{"formula": "ordered Mg₀.₅Zn₀.₅Se", "sg": "No. 115", "case": "platinum substituting for magnesium (Pt_Mg), alloy with an ordered atomic arrangement", "xc": "HSE06", "nearest-neighbour Pt–Se distance, charge state +1 [Å]": 2.47, "off-center distance of the Pt dopant, charge state +1 [Å]": 0.01, "nearest-neighbour Pt–Se distance, charge state 0 [Å]": 2.48, "off-center distance of the Pt dopant, charge state 0 [Å]": 0.20, "nearest-neighbour Pt–Se distance, charge state -1 [Å]": 2.41, "off-center distance of the Pt dopant, charge state -1 [Å]": 0.79}